Pd3SnH in Pm-3m / Eliashberg theory (on r²SCAN's linear response, with PBEsol's spin-orbit correction) / ξ_clean (r²SCAN, incl. spin-orbit coupling correction, if any) 123 nm / product λ⟨ω²⟩ of EPC constant and mean square phonon frequency in r2SCAN, with any SOC correction 435 meV² / logarithmic average phonon frequency ω_log 12.4 meV
Ti4O5 in I4/m / r²SCAN / net spin moment 0.00 μB/atom
chalcopyrite AgAlSe2 in I-42d / HSE06 / highest zone-centre vibrational wavenumber from HSE06, excluding the LO shift 362 cm-1 / absolute Raman efficiency of the dominant line in the 150 to 450 cm⁻¹ window at the HSE06 level 731.5 10⁻⁹ per cm and steradian / total Raman dS/dΩ (HSE06, non-LO modes, 150–450 cm⁻¹) 832.5 10⁻⁹ per cm and steradian / Raman area ratio A_peak/A_total (strongest peak within 150–450 cm⁻¹ over full spectrum, HSE06) 56 % / HSE06 phonon frequency ω of the strongest Raman-active mode with 150 < ω < 450 cm⁻¹ 173 cm-1
HoPdZn in P-62m / r²SCAN with the coupling to phonons / r2SCAN electronic specific heat coefficient γ, including any spin-orbit correction 8.14 mJ/(mol K²)